| formula | space group | functional | result |
|---|---|---|---|
| MnScInBr6 | P312, no. 149 | r²SCAN+U+rVV10 | conduction-band effective mass parallel to the ab plane 5.0 m_e; effective electron mass in the c direction 3.8 m_e |
| Rb3Mg2PaO6 | C2/m, no. 12 | DFT-r2SCAN | conduction-band effective mass along the [101] axis 5.1 m_e; me*[010] 34 m_e |
| HfZnPN | R-3m | DFT-r2SCAN | conduction-band effective mass parallel to the ab plane 0.60 m_e; effective electron mass in the c direction 1.1 m_e |
| Sr3CaS4 | P4/mmm, no. 123 | r²SCAN+rVV10 | conduction-band effective mass parallel to the ab plane 0.41 m_e; effective electron mass in the c direction 0.44 m_e |
| CsRbCdBr4 | P2_1/m, no. 11 | r²SCAN+rVV10 | me*[010] 0.40 m_e; electron effective mass along a direction 15° from [001] 0.42 m_e; electron effective mass at 15° from the normal to the bc plane 0.47 m_e |
| CsVBr3 | P6_3/mmc, no. 194 | r²SCAN+U+rVV10 | conduction-band effective mass parallel to the ab plane 4.5 m_e; effective electron mass in the c direction 4.3 m_e |
| Fe7Si4O16 | P2_1/c, no. 14 | r²SCAN+U | me*[010] 33 m_e |
| La4N2Te2Se | C2/m, no. 12 | r²SCAN+rVV10 | me*[010] 0.35 m_e; electron effective mass along a direction 3° from [001] 2.0 m_e; electron effective mass at 3° from the normal to the bc plane 7.2 m_e |
| α-BeH2 | - | DFT-r2SCAN | electron mass parallel to the a-axis 0.25 m_e; effective electron mass in the c direction 1.3 m_e; me*[010] 1.5 m_e |
| LiCeSn2Br8 | P2/m | r²SCAN+U | electron effective mass along a direction 5° from [001] 41 m_e; electron effective mass at 5° from the normal to the bc plane 44 m_e |
| Rb2Li14Pd3O14 | Immm | DFT-r2SCAN | electron mass parallel to the a-axis 4.6 m_e; effective electron mass in the c direction 12 m_e; me*[010] 14 m_e |
| Lu2(CN2)3 | R-3c, no. 167 | DFT-r2SCAN | conduction-band effective mass parallel to the ab plane 3.3 m_e; effective electron mass in the c direction 1.2 m_e |